1. GeSi6C (Amm2), uniaxial strain ∥ [001]: +1.5%: DFT (r2SCAN) longest Ge–neighbour distance in the first coordination sphere 2.370 Å, mean lateral strain ε_lat -0.383 %
2. ordered MgSn0.75Ge0.25As2 (P1), uniaxial strain ∥ [001]: +2%: hybrid DFT (HSE06) longest Ge–neighbour distance in the first coordination sphere 2.454 Å, mean lateral strain ε_lat -0.597 %